First-principles data

Compound & Space group & System & Theory & Remark & Result \\
\hline
ordered In0.5Al0.5P & #115 & gallium substituting for indium (Ga_{In}) & r2SCAN & - & Q_Bader(Ga), q = 0 0.94 e \\
F-terminated β-Ga2O3(010) (11.6 F/nm²) & - & top Ga atom (originally bonded to 3 F and 2 O) carrying 2 THF, in-plane supercell area: 1.37 nm2 & r2SCAN+rVV10 & a state may be metastable; the surface is metastable, as it has a lower form & atoms-in-molecules (AIM) Bader charge of Ga 2.13 e; Σq_Bader over the ligands 0.26 e; outward shift of the Ga atom 1.13 Å; shortest bond length between the Ga atom and the surface 1.83 Å; CN of Ga to the surface (remaining bonds, excluding ligands) 4 \\
ordered PbZr0.5Ti0.5O3 & #160 & gallium substituting for titanium (Ga_{Ti}) & r2SCAN & - & Q_Bader(Ga), q = +1 2.03 e \\
sphalerite (zinc(II) sulfide) & - & gallium substituting for zinc (Ga_{Zn}) & r2SCAN & this charge state isn't settled & Q_Bader(Ga), q = +1 1.36 e; Q_Bader(Ga), q = -1 0.58 e \\